First-principles data

Q: What does r2SCAN+U give for VOF₂ in P1?
A: The density-of-states mass of conduction electrons is 2.8 m₀, the Nc at 300 K is 1.2e+20 cm^-3, the spacing of the two lowest conduction bands in the spin channel of the CBM is 0.56 eV, the exchange splitting between the conduction band minima of the two spin channels is 0.80 eV, the hole effective mass is 19 m₀ and the hole density-of-states effective mass is 11 m₀.

Task: estimate the r2SCAN result for HfTaMoIr in F4̄3m.
Answer: ε1 at 633 nm 9.2 and Im(ε) at 633 nm 30

Task: estimate the r2SCAN result for Ni₄Au₂Sn₇ in C2/m.
Answer: theoretical Eg (with SOC) 0.00 eV

Task: estimate the r2SCAN+U result for Li₂Cu₂TeO₆ in C2/m.
Answer: net spin moment 0.00 μB per atom

Q: What does r2SCAN give for AgNi₆S₈ in R3̄?
A: The μ_Ni is 0.32 μ_B.

Q: What does r2SCAN give for LaNiAuGa₂ in P4/nmm?
A: The R at λ = 450 nm is 47 %, the R at λ = 550 nm is 57 %, the R at λ = 633 nm is 61 % and the R at λ = 650 nm is 61 %.

Task: estimate the r2SCAN result for NbCuZnGa in Pmmm.
Answer: single-crystal elastic constant C44 84.8 GPa, single-crystal elastic constant C55 97.3 GPa and single-crystal elastic constant C66 114 GPa

Task: estimate the r2SCAN result for HfNbSn in I4mm.
Answer: interband ε2 at 3 eV 20 and interband ε2 at 5 eV 11

Q: What does r2SCAN give for Ca₈NiZn₂ in C2/m?
A: The nearest-neighbour bond length d(Ca–Ni) is 2.77 Å and the nearest-neighbour bond length d(Ca–Zn) is 3.04 Å.

Task: estimate the r2SCAN result for Cm₃Si₂S₈Br in C2/c.
Answer: M_tot 7 μB per formula unit and net magnetization 0.25 T

Task: estimate the r2SCAN result for RbAgBiF₅ in C2/c.
Answer: density-of-states mass of conduction electrons 1.5 m₀, Nc at 300 K 4.8e+19 cm^-3, energy separation to the next conduction band 0.45 eV, hole effective mass 2.7 m₀, hole density-of-states effective mass 2.5 m₀ and effective density of states in the valence band at 300 K 1e+20 cm^-3

Q: What does r2SCAN give for Cs₂Li₃GaS₄ in Ibam?
A: The convex hull distance ΔE_hull is 0.0 meV per atom, the cohesion energy is 3.53 eV atom⁻¹ and the ρ_calc is 3.38 g cm⁻³.